Simulation summary

We ran MACE-MPA-0 (machine-learned potential) on monoclinic Cs2K2Na4Te3Se in Pm and found that its mixing enthalpy with respect to P21/m CsKNa2Te2 and P21/m CsKNa2Se2 is 9.164 meV per atom.